Sb substituting for Cd in SnCdSe2 [P4/mmm] (1 in 8) was studied in DFT (r2SCAN), where its substitution energy equals 1.51 eV.
Within DFT-LDA, C substituting for N (site 4 of 6) in Sc2In3AlN6 [Pmm2] (1 in 12) (remark: doubtful: it includes the strain energy of another functional's geometry) is found to have a substitution energy of 4.11 eV.
Within DFT-LDA, Bi substituting for Te in Ag2ZnGeTe4 [I-4] (1 in 16) (remark: doubtful: it includes the strain energy of another functional's geometry) is found to have a substitution energy of 1.07 eV.
A Cl_Se center (site 2 of 2) in GaP3Se4Y8 [R-3m, no. 166] (substitution level 1/8) was studied in hybrid DFT (HSE06), where its substitution energy equals 1.03 eV.
Within OFR2, an As_P center in wurtzite InP (substitution level 1/18) (remark: doubtful: it includes the strain energy of another functional's geometry) is found to have a substitution energy of 0.06 eV.
Cu substituting for Ag in CaAg2O4 [I41/a] (1 in 8) was studied in SCAN+rVV10 (remark: doubtful: it includes the strain energy of another functional's geometry), where its substitution energy equals -1.17 eV.
Within PET-OMat-S (machine-learned potential), Sb substituting for Te (site 3 of 3) in Hf4S5Te3 [Pm] (1 in 6) (remark: doubtful: it includes the strain energy of another functional's geometry) is found to have a substitution energy of 1.54 eV.
Within DFT (r2SCAN), a Cd_Al center in AlBa2O6Sb [Fm-3m, no. 225] (substitution level 1/4) is found to have a substitution energy of 6.78 eV.